Computed values

amorphous HfO2 film surface with an areal OH density of 6.7/nm², inhibitor layer of benzenethiol (bound by PhSH + OH* → C6H5S* + H2O), 1.19 nm² periodic slab, molecular surface concentration 0.8 nm⁻² | r2SCAN+rVV10 (remark: one patch of a glass that a learned potential made) | fraction of the surface covered by the molecules' van der Waals spheres: 0.32 | diameter of the widest opening: 7.3 Å | mean height of the molecules' top atoms above the surface: 2.8 Å
clean Mo(110), inhibitor layer of CF3COOH (bound by CF3COOH → C2OF3* + O* + ½ H2), 1.54 nm² periodic slab, molecular surface concentration 0.7 nm⁻² | r2SCAN+rVV10 (remark: the first product reacted further) | fraction of the surface covered by the molecules' van der Waals spheres: 0.18 | diameter of the widest opening: 8.6 Å | mean height of the molecules' top atoms above the surface: 3.8 Å
clean Ru(0001), inhibitor layer of methanethiol (bound by MeSH → CH3S* + ½ H2), 1.57 nm² periodic slab, molecular surface concentration 0.6 nm⁻² | r2SCAN+rVV10 | fraction of the surface covered by the molecules' van der Waals spheres: 0.08 | diameter of the widest opening: 11.7 Å | mean height of the molecules' top atoms above the surface: 3.8 Å
clean TiN(100), inhibitor layer of pyridine (bound by pyridine → C5H4N* + ½ H2), 1.78 nm² periodic slab, molecular surface concentration 0.6 nm⁻² | r2SCAN+rVV10 (remark: its electronic state is in doubt) | fraction of the surface covered by the molecules' van der Waals spheres: 0.12 | diameter of the widest opening: 12.1 Å | mean height of the molecules' top atoms above the surface: 5.5 Å
methylated amorphous SiO2 with 2.8 Si-CH3/nm² and 1.4 OH/nm² (model of SiOCH), full inhibitor layer of butylphosphonic acid (bound by BuPO3H2 + OH* → PC4H10O3* + H2O), 1.45 nm² periodic slab, molecular surface concentration 0.7 nm⁻² | r2SCAN+rVV10 (remark: another form might fill its gaps; one patch of a glass that a learned potential made; the slab may have a lower form) | fraction of the surface covered by the molecules' van der Waals spheres: 0.27 | diameter of the widest opening: 8.3 Å | mean height of the molecules' top atoms above the surface: 2.3 Å
amorphous Al2O3 with 7.2 OH per nm², inhibitor layer of hexanethiol (bound by HexSH + OH* → C6H13S* + H2O), 1.11 nm² cell, 0.9 molecules per nm² | r2SCAN+rVV10 (remark: one patch of a glass that a learned potential made; the slab has a lower form) | fraction of the surface covered by the molecules' van der Waals spheres: 0.39 | diameter of the widest opening: 5.8 Å | mean height of the molecules' top atoms above the surface: 2.9 Å
amorphous Si3N4 with 4.3 NH2 and 4.3 NH per nm², inhibitor layer of 1,2-ethanedithiol (bound by ethanedithiol + NH2* → C2H5S2* + NH3), 1.16 nm² cell, 0.9 molecules per nm² | r2SCAN+rVV10 (remark: one patch of a glass that a learned potential made; the slab has a lower form; this layer may not form) | fraction of the surface covered by the molecules' van der Waals spheres: 0.25 | diameter of the widest opening: 8.7 Å | mean height of the molecules' top atoms above the surface: 2.2 Å
amorphous MoO3 surface bearing 4.1 OH groups per square nanometer, a model of the native oxide on Mo metal, inhibitor layer of 3-hexyne (bound by hexyne + H* → C6H11*), 1.46 nm² periodic slab, molecular surface concentration 0.7 nm⁻² | r2SCAN+rVV10 (remark: one patch of a glass that a learned potential made) | fraction of the surface covered by the molecules' van der Waals spheres: 0.24 | diameter of the widest opening: 8.4 Å | mean height of the molecules' top atoms above the surface: 1.8 Å
bare Co(0001), inhibitor layer of ethanol (bound by EtOH → C2H5O* + ½ H2), 1.47 nm² cell, 0.7 molecules per nm² | r2SCAN+rVV10 | fraction of the surface covered by the molecules' van der Waals spheres: 0.12 | diameter of the widest opening: 9.9 Å | mean height of the molecules' top atoms above the surface: 4.5 Å